First-principles data

| Compound | Space group | Case | Functional | Result |
|---|---|---|---|---|
| CaF<sub>2</sub> | Fm-3m, no. 225 | H<sub>i</sub> defect | DD-RSH-CAM | minimum H–F interatomic distance in charge state +1 1.09 Å; minimum H–F interatomic distance in charge state -1 2.49 Å |
| rhombohedral AlF<sub>3</sub> | - | H<sub>i</sub> defect | DD-RSH-CAM | minimum H–F interatomic distance in charge state +1 1.10 Å; minimum H–F interatomic distance in charge state 0 2.22 Å; minimum H–Al interatomic distance in charge state -1 1.73 Å |